DFT results

Within BEEF-vdW, on RPBE's structures, the (0001) surface of trigonal Ni6Ag3Cd2In13 [No. 156] (slab: large) (remark: relaxed again to a volume 8% larger than its try's) is found to have an adsorption energy of C by BEEF-vdW of 4.09 eV, an adsorption energy of CH3 by BEEF-vdW of 0.68 eV and an adsorption energy of C less that of CH3 by BEEF-vdW of 3.41 eV.